Formula & Symmetry & Functional & V/N [Å3/atom] \\
\hline
Zn2Ga3Ge5 & Pmma, #51 & r2SCAN & 19.7 \\